{"compound": "SrGa2Se2Te2", "space_group": "Cccm, #66", "system": "Cl substitutional on Se (Cl_{Se}), 1 of 8 replaced", "method": "r2SCAN+rVV10", "remark": "doubtful: it includes the strain energy of another functional's geometry", "substitution energy [eV]": 0.11}
{"compound": "Li2PbGeSe4(100)", "space_group": "I-42m, #121", "system": "d_slab = 3.4 Å", "method": "WC", "remark": "doubtful: it includes the strain energy of another functional's geometry", "surface formation energy [J/m2]": 0.45}
{"compound": "MgSn3O4", "system": "sheet", "method": "LAK", "remark": "doubtful", "ionisation energy [eV]": 3.25}
{"compound": "TaWMoP3", "space_group": "Pmm2, #25", "system": "neutral W-on-Ta antisite defect (W_{Ta}) (site 1 of 2), 48-atom host supercell", "method": "r2SCAN meta-GGA", "average outward breathing displacement of the defect's nearest neighbours [Å]": -0.025, "maximum host-atom displacement Δr_max [Å]": 0.027}
{"compound": "Nb6InS8", "space_group": "P3, #143", "system": "Se substitutional on S (Se_{S}) (site 4 of 4), x_Se = 12.5%", "method": "HSEsol", "D(E) averaged from about 0.4 eV below to about 0.4 eV above EF [states/eV per atom]": 0.182}
{"compound": "Sc6RuCo", "space_group": "I4/mmm", "system": "neutral Co vacancy, 32-atom cell", "method": "HISS", "remark": "doubtful", "net spin magnetization integrated over the cell [μB]": 8.953}
{"compound": "ordered PbSnTe1.25Se0.75", "space_group": "Cm, #8", "method": "rev-vdW-DF2", "hole effective mass (harmonic mean over directions) [mₑ]": 0.138}
{"compound": "ramsdellite TiO2", "system": "W substitutional on Ti (W_{Ti}), 1 of 8 replaced", "method": "PBEsol+SOC", "remark": "doubtful: the moment doesn't fit the electron count, so bands are partly filled on this k-mesh", "net spin magnetization integrated over the cell [μB]": 1.727, "largest local spin magnetic moment μ_spin [μB]": 0.687, "largest orbital moment magnitude on any atom [μB]": 0.169}
{"compound": "WReSe3S", "system": "sheet", "method": "optB88-vdW", "ΔHf [eV per atom]": -0.33}
{"compound": "Ta2NbWSi8", "space_group": "P2/m, #10", "system": "Hf substitutional on Ta (Hf_{Ta}) (site 2 of 2), 1 of 8 replaced", "method": "r2SCAN meta-GGA", "substitution energy [eV]": 0.49}
{"compound": "MgZrPdZn", "space_group": "F-43m, #216", "method": "HSE06 hybrid DFT", "remark": "doubtful: it includes the strain energy of another functional's geometry", "ΔHf [eV per atom]": -0.55}
{"compound": "MoTlOI4", "space_group": "C2, #5", "method": "TASK", "remark": "not the ground state; doubtful", "conduction-band effective mass [mₑ]": 2.58}
{"compound": "La2Au6Al", "space_group": "P-3m1, #164", "method": "HSE06 hybrid DFT", "calculated energy gap [eV]": 0.00}
{"compound": "U4CoPt3Sn2", "space_group": "Amm2", "method": "DFT (PBEsol)", "average distance from Pt to its 9 nearest neighbors [Å]": 2.905}
{"compound": "Ta4NbFe", "space_group": "C2/m, #12", "method": "DFT (PBEsol)", "total magnetic moment per atom [μB/atom]": 0.02}
{"compound": "Cd3Hg2Te5", "space_group": "Cm", "system": "As substituting for Te (next to 4 Cd), 1 in 15", "method": "r2SCAN meta-GGA", "calculated largest energy gap near the Fermi level [eV]": 0.413, "calculated HOMO-LUMO gap [eV]": 0.000}
{"compound": "Ge10SiC", "space_group": "Cm", "system": "neutral Ge vacancy (site 2 of 10), 36-atom cell, from the pure elements", "method": "MS1", "remark": "doubtful: it includes the strain energy of another functional's geometry", "defect formation enthalpy ΔHf [eV]": 2.62}
{"compound": "NbCoP(010)", "space_group": "Pnma, #62", "system": "d_slab = 5.4 Å", "method": "PET-MAD-S 1.6 (machine-learned potential)", "surface formation energy [J/m2]": 2.65}
{"compound": "RuSeTe", "space_group": "P21/c, #14", "system": "P substitutional on Te (P_{Te}), 1 of 8 replaced", "method": "BEEF-vdW", "remark": "doubtful: it includes the strain energy of another functional's geometry", "substitution energy [eV]": 0.45}
{"compound": "Au2SnSb2", "space_group": "R-3m", "system": "neutral Cu interstitial, 35-atom cell, from the pure elements", "method": "PET-OMat-S (machine-learned potential)", "defect formation enthalpy ΔHf [eV]": 0.40}
{"compound": "Fe2O3", "space_group": "R-3c", "system": "F substituting for O, 16.7% F", "method": "r2SCAN+rVV10", "D(E) averaged from about 0.4 eV below to about 0.4 eV above EF [states/eV per atom]": 0.322, "spin polarization near EF [%]": -98.42, "largest local spin magnetic moment μ_spin [μB]": 3.940}
{"compound": "Si3C(001)", "space_group": "Cmcm, #63", "system": "d_slab = 6.6 Å", "method": "HSE06 hybrid DFT", "work function φ [eV]": 4.89}
{"compound": "CaZnAl", "system": "(100) film, thickness ≈ 9 Å, indices referred to the ordered cell, Mg substituted for the outermost Al", "method": "HSE06 hybrid DFT", "remark": "doubtful: this k-mesh is coarse for a metal", "work function φ [eV]": 3.71}
{"compound": "CaAuBi", "space_group": "R-3m, #166", "system": "neutral Ca-on-Au antisite defect (Ca_{Au}), relative to the pure elements, supercell of 24 atoms", "method": "vdW-DF3-opt1", "remark": "doubtful: it includes the strain energy of another functional's geometry", "defect formation enthalpy ΔHf [eV]": 0.05}
{"compound": "MoTe2", "space_group": "P-6m2", "system": "sheet, 1 layer", "method": "HSE12", "calculated energy gap [eV]": 1.63, "measured": "MoTe2 (phase not stated): optical gap 1.1 eV (monolayer, approximate optical transition energy)"}
{"compound": "Al4NP3", "space_group": "R3m", "system": "(11-20) surface, 9.2 Å film", "method": "optB88-vdW", "remark": "doubtful: it includes the strain energy of another functional's geometry", "surface formation energy [J/m2]": 0.72}
{"compound": "tetragonal InTe", "system": "Bi substitutional on In (Bi_{In}) (4-fold site), 1 of 16 replaced", "method": "r2SCAN+rVV10", "remark": "doubtful: it includes the strain energy of another functional's geometry", "substitution energy [eV]": 1.18}
{"compound": "Hf6MnAs2", "space_group": "P-62m, #189", "method": "PBEsol+SOC", "D(E) averaged from about 0.4 eV below to about 0.4 eV above EF [states/eV per atom]": 0.797, "largest local spin magnetic moment μ_spin [μB]": 0.788, "largest orbital moment magnitude on any atom [μB]": 0.024}
{"compound": "RhCo2Al3(110)", "space_group": "P4/mmm, #123", "system": "d_slab = 4.1 Å", "method": "HSE06 hybrid DFT", "D(E) averaged from about 0.2 eV below to about 0.2 eV above EF [states/eV per atom]": 0.335, "spin polarization near EF [%]": -10.69, "largest local spin magnetic moment μ_spin [μB]": 1.734}
{"compound": "ordered YSe1.5S0.5", "space_group": "P1, #1", "method": "HSE06 hybrid DFT", "mean atomic volume [Å^3/atom]": 25.5}
{"compound": "CaLa2Zn", "space_group": "Immm", "system": "(001) surface, 6.1 Å film", "method": "DFT (PBEsol)", "calculated energy gap [eV]": 0.00}
{"compound": "MnFe2PtNi2", "space_group": "P4mm, #99", "method": "PET-OMat-S (machine-learned potential)", "remark": "not the ground state; without LO-TO splitting", "top zone-centre optical mode [cm-1]": 260}